Calculated properties

MoSSe (Cm), +0.5% biaxial strain in the (100) plane by PBE+D3(BJ) => average volume per atom 18.7 Å³/atom
MoReS$_{4}$ (Cm), [010] axis strained uniaxially by +2.4% by PBE+D3(BJ) => average DOS within approximately ±0.2 eV of the Fermi level 0.510 states/eV per atom, strain-induced change in total energy 4.128 meV/atom, uniaxial stress (+ tensile, − compressive) 2.828 GPa